Computed values

| Compound | Theory | Remark | Binding energy [meV/Å²] | Spacing [Å] | Interface dipole [eV] |
|---|---|---|---|---|---|
| Bi2Te3 on PtSTe | r2SCAN+rVV10 | unreliable, as it has next to no gap | 14.5 | 3.75 | 0.104 |
| vertical WTeSe/SnSe<sub>2</sub> heterostructure of monolayers | r2SCAN+rVV10 | - | 15.3 | 3.46 | -0.104 |